According to r²SCAN-L, CoV2 in I4/mcm, no. 140 has a calculated energy band gap of 0.0 eV.